First-principles data

With r2SCAN, we obtain for Nd2Fe2O3Se2 (space group I4/mmm) an average frequency weighted by the Nd partial VDOS of 134 cm^-1, an average frequency weighted by the Fe partial VDOS of 154 cm^-1, an average frequency weighted by the O partial VDOS of 392 cm^-1 and an average frequency weighted by the Se partial VDOS of 131 cm^-1. Calculations on Sm2ReO5 (space group P4/n) with r2SCAN yield an average frequency weighted by the Sm partial VDOS of 138 cm^-1, an average frequency weighted by the Re partial VDOS of 201 cm^-1 and an average frequency weighted by the O partial VDOS of 423 cm^-1. With r2SCAN, we obtain for AgMnCr4S8 (space group F-43m) an average frequency weighted by the Ag partial VDOS of 101 cm^-1, an average frequency weighted by the Mn partial VDOS of 175 cm^-1, an average frequency weighted by the Cr partial VDOS of 215 cm^-1 and an average frequency weighted by the S partial VDOS of 260 cm^-1. Calculations on monoclinic Fe3Se4 (space group C2/m) with r²SCAN+rVV10 yield an average frequency weighted by the Fe partial VDOS of 138 cm^-1 and an average frequency weighted by the Se partial VDOS of 142 cm^-1.